Calculated properties

PBEsol predicts that the (100) AsBBaIr2 surface (I4mm) (film thickness 6.0 Å) has an electron work function of 4.10 eV.
PBEsol predicts that the (010) Cd3Se2Te3Zn2 surface (Imm2) (film thickness 8.7 Å) has an electron affinity (EA) of 3.98 eV.
vdW-DF-C09 predicts that a (10-10)-oriented film of Au2CaMg (roughly 9 angstroms thick, using the ordered phase's crystallographic axes, outermost gold atoms replaced by zinc) has an electron work function of 2.63 eV.
r2SCAN predicts that C-site N (site 4 of 5) in C5Nb4W2 (C2) (1/15 substitution) has a lattice parameter a of 5.409 Å, a b-axis lattice constant of 9.478 Å, a lattice parameter c of 5.380 Å, a mean dopant-site bond length (CN = 6) of 2.213 Å and a change in cell volume per atom of -0.242 %.
HSE06 gives Cu5Rh (P4/mmm) an electronic density of states near the Fermi level (within about 0.2 eV) of 0.433 states/eV per atom.
r2SCAN gives the (001) O2Ti5 surface (C2/c) (film thickness 8.0 Å) an average nearest-neighbour interatomic distance of 2.037 Å, a geometric slab thickness excluding atomic radii of 6.627 Å and a min. internuclear distance of 1.967 Å.
PBEsol predicts that the (001) Cs4O4Ru surface (I4/m) (film thickness 11.8 Å) (remark: not the ground state) has a largest on-site spin moment of 1.065 μ_B.
TASK gives the (0001) Pt3Sn surface (P63/mmc) (film thickness 6.9 Å) an electronic density of states near the Fermi level (within about 0.2 eV) of 0.875 states/eV per atom.
optB88-vdW predicts that a free-standing 2D crystal of Pt2Se8SnTi (Cm) (1 monolayer) (remark: doubtful: it includes the strain energy of another functional's geometry) has an enthalpy of formation of -0.41 eV per atom.
r²SCAN+D3(BJ) gives CaNO2Ta (I4/mcm) an electron effective mass of 0.37 m_0.
PBEsol predicts that AlCa5Mg4 (P4/mmm) (remark: without LO-TO splitting) has a maximum zone-center phonon frequency (no LO-TO splitting) of 215 1/cm.
PBEsol predicts that Ti-site Ta in O3SrTi (Imma) (1/6 substitution) has a substitutional energy of 0.66 eV.
HSE06 predicts that the (100) surface of SrBe2N2 (I4/mcm) (8.4 Å film) has a calculated energy band gap of 2.60 eV.
HSE06 gives the (0001) IrN3Sr3 surface (P63/m) (film thickness 10.5 Å) a calculated energy band gap of 0.00 eV.
r2SCAN predicts that the (010) AsIn5Sb4 surface (Cm) (film thickness 9.1 Å) has an electron affinity (EA) of 3.76 eV.
PBEsol+SOC predicts that the (10-10) D019 Fe3Ga surface (P63/mmc) (film thickness 4.4 Å) has a calculated energy band gap of 0.00 eV.
r2SCAN gives BiGeSc2Te2Y2 (P2/m) an enthalpy of formation of -1.25 eV per atom.
HSE06 predicts that the (100) Hg3SSe2 surface (Cmc21) (film thickness 19.2 Å) has a calculated energy band gap of 0.78 eV.
r2SCAN predicts that the (010) surface of BaO6Cl2 (Fdd2) (10.0 Å film) has an electron affinity (EA) of 1.66 eV.
BEEF-vdW gives a neutral Sc monovacancy in O5Sc2Si (I41/amd) (supercell size: 32 atoms) a total spin magnetic moment of the cell of 2.999 μ_B and a largest on-site spin moment of 0.470 μ_B.
PET-OMat-S (machine-learned potential) gives the (100) BaCuGa3 surface (I4mm) (film thickness 6.6 Å) a surface energy σ of 0.63 J m⁻².
r²SCAN+D3(BJ)-ATM gives Sb substituting for Bi in In2PBi (I-42d) (1 in 8) (remark: doubtful: the k-points may have missed a band edge, or a crossing of bands) a calculated gap between the highest occupied and lowest unoccupied levels of 0.000 eV.
r2SCAN gives Ni substituting for Co in CoPdCuSn (P3m1) (1 in 9) a lattice parameter a of 3.906 Å, a lattice parameter c of 4.887 Å, a mean dopant-site bond length (CN = 8) of 2.498 Å and a change in cell volume per atom of -0.013 %.
r2SCAN predicts that the (010) AgNbRb2S4 surface (Fddd) (film thickness 6.8 Å) has a surface energy σ of 0.20 J m⁻².
HSE06 gives the (010) CCoLa surface (P21/c) (film thickness 6.2 Å) an IP of 2.54 eV.
WC gives Ba2Ga3Ge (P6/mmm) an enthalpy of formation of -0.55 eV per atom.
PBEsol predicts that a neutral Mg monovacancy (next to 3 Au, 5 Ca and 4 Mg) in Au2Ca2GaMg3 (Cm) (48-atom cell, μ_i = μ_i(pure element)) has a formation energy E_f of 1.39 eV.
SevenNet-0 (machine-learned potential) predicts that InMn (P4/mmm) has a c44 of 58.75 GPa, a Voigt-Reuss-Hill Poisson ratio ν_VRH of 0.330, a longitudinal sound velocity v_l (polycrystalline) of 3.935 km/s, a transverse wave speed c_T in a polycrystalline solid of 1.983 km/s and a Debye temperature from elastic wave velocities of 253.1 K.
r2SCAN gives the (111) surface of Mn3Rh (Pm-3m) (4.1 Å film) (remark: doubtful: it includes the strain energy of another functional's geometry) a surface energy σ of 2.41 J m⁻².
r2SCAN predicts that the (100) CaGe2Rh2 surface (I4/mmm) (film thickness 6.2 Å) has a calculated energy band gap of 0.00 eV.
DD-RSH-CAM predicts that O-site P (site 2 of 3) in Al2BiLaO6 (Imm2) (dopant: P, 4.17%) (remark: doubtful) has a calculated largest spacing between adjacent energy levels near the Fermi level of 1.557 eV and a calculated gap between the highest occupied and lowest unoccupied levels of 1.557 eV.
v2-sregTM gives the (100) Ca2Pd6Sb surface (C2/m) (film thickness 9.5 Å) an electron work function of 3.90 eV.